* Sr2Ca2YbC3P2 in Pnma: DFT (r2SCAN) volume 20.3 Å³ per atom